- Al4In2YGd (P4/mmm, #123), superlattice period 1 + 1: PET-OMat-S (machine-learned potential) elastic constant C44 44.82 GPa, Poisson's ratio (Hill average) 0.228, longitudinal speed of sound in a polycrystal 4.621 km/s, transverse speed of sound in a polycrystal 2.744 km/s, elastic Debye temperature 325.6 K
- wurtzite GaAs (P63mc): MACE-MPA-0+D3(BJ) (machine-learned potential) elastic constant C44 28.21 GPa, Poisson's ratio (Hill average) 0.303, Vickers hardness (empirical estimate) 5.235 GPa, longitudinal speed of sound in a polycrystal 4.840 km/s, transverse speed of sound in a polycrystal 2.574 km/s, elastic Debye temperature 301.3 K [expt.: GaAs (F-43m): Poisson's ratio 0.23, Knoop hardness 750 kgf/mm² (50 g load), longitudinal speed of sound 5.24 km/s, transverse speed of sound 3.35 km/s (single crystal, 300 K, piezoelectrically active shear mode); GaAs (zincblende, F-43m): Debye temperature 344 K (300 K)]
- PbCsAs (R3m, #160): PET-OMAD-S (machine-learned potential) elastic constant C44 13.87 GPa, Poisson's ratio (Hill average) 0.276, longitudinal speed of sound in a polycrystal 2.493 km/s, transverse speed of sound in a polycrystal 1.387 km/s, elastic Debye temperature 138.8 K
- NiO (P4_2/mmc, #131): GGA-PBEsol elastic constant C44 43.12 GPa, Poisson's ratio (Hill average) 0.376, longitudinal speed of sound in a polycrystal 6.663 km/s, transverse speed of sound in a polycrystal 2.971 km/s, elastic Debye temperature 470.0 K [expt.: NiO (Fm-3m): longitudinal speed of sound 6.6 km/s (293 K), transverse speed of sound 3.65 km/s (298 K); NiO (NaCl-type, Fm-3m): Debye temperature 595 K (T -> 0 K); NiO (trigonal, R-3m): Poisson's ratio 0.278 (single crystal, 296 K, Hill average from single-crystal constants, ultrasonic pulse)]
- ZnRu2V (P4/mmm, #123): PET-MAD-S 1.6 (machine-learned potential) elastic constant C44 68.89 GPa, Poisson's ratio (Hill average) 0.317, longitudinal speed of sound in a polycrystal 5.514 km/s, transverse speed of sound in a polycrystal 2.854 km/s, elastic Debye temperature 401.3 K
- ordered Sr2Ag2As0.5P0.5Bi (P3m1, #156), superlattice period 1 + 1: PET-MAD-S 1.6 (machine-learned potential) elastic constant C44 25.08 GPa, Poisson's ratio (Hill average) 0.244, longitudinal speed of sound in a polycrystal 3.490 km/s, transverse speed of sound in a polycrystal 2.031 km/s, elastic Debye temperature 223.2 K
- Pt3Nb (I4/mmm, #139): MACE-MPA-0 (machine-learned potential) elastic constant C44 148.8 GPa, highest zone-centre vibration of the computed cell 147.1 cm⁻¹, Poisson's ratio (Hill average) 0.317, longitudinal speed of sound in a polycrystal 4.933 km/s, transverse speed of sound in a polycrystal 2.556 km/s, elastic Debye temperature 337.8 K
- AlPdCaSi (R3m, #160): PET-OMat-S (machine-learned potential) elastic constant C44 26.49 GPa, highest zone-centre vibration of the computed cell 336.6 cm⁻¹, Poisson's ratio (Hill average) 0.289, longitudinal speed of sound in a polycrystal 5.266 km/s, transverse speed of sound in a polycrystal 2.869 km/s, elastic Debye temperature 347.0 K
- MgP2 (I4_122, #98): HSE06 hybrid DFT elastic constant C44 33.63 GPa, Poisson's ratio (Hill average) 0.284
- Co2Al2Ge (P-3m1): SevenNet-l3i5 (machine-learned potential) elastic constant C44 67.33 GPa, Poisson's ratio (Hill average) 0.311, longitudinal speed of sound in a polycrystal 6.274 km/s, transverse speed of sound in a polycrystal 3.288 km/s, elastic Debye temperature 459.3 K
- ordered Pd2AgZn0.5Hg0.5 (P4/mmm, #123), superlattice period 1 + 1: MACE-MPA-0 (machine-learned potential) elastic constant C44 65.52 GPa, Poisson's ratio (Hill average) 0.370, longitudinal speed of sound in a polycrystal 3.753 km/s, transverse speed of sound in a polycrystal 1.705 km/s, elastic Debye temperature 224.6 K
- TaNbAu6Zn4 (P4/mmm), 1 + 1 superlattice: MACE-MPA-0 (machine-learned potential) elastic constant C44 57.45 GPa, Poisson's ratio (Hill average) 0.385, longitudinal speed of sound in a polycrystal 3.520 km/s, transverse speed of sound in a polycrystal 1.524 km/s, elastic Debye temperature 201.1 K